Simulation summary

compound; space group; theory; hardness (Vickers, empirical estimate) [GPa]; longitudinal acoustic velocity (polycrystalline average) [km/s]; transverse acoustic velocity vT in polycrystalline form [km/s]; Debye temperature ΘD from the average sound velocity [K]
Sn3Si2Ge4C3; Cm; GGA-PBEsol; 9.128; 5.648; 3.321; 413.2
orthorhombic In2Ga2AlP5; Imm2, No. 44; GGA-PBEsol; 6.304; 5.670; 3.178; 375.1
orthorhombic Ga2Al2In3P7; Imm2, No. 44; GGA-PBEsol; 6.136; 5.715; 3.182; 374.8
InGaAl4N4P2; Cm; HSE; 10.36; 7.593; 4.165; 568.8
monoclinic GaAl4P2N3; C2, No. 5; GGA-PBEsol; 11.17; 8.351; 4.674; 645.5
InAl3P2SbAs; Cm; GGA-PBEsol; 5.279; 5.444; 2.995; 343.6
AlIn4P4Sb; P1; HISS; 5.860; 5.132; 2.864; 321.7
triclinic In2AlGaB2P6; P1, No. 1; GGA-PBEsol; 8.404; 6.469; 3.717; 466.1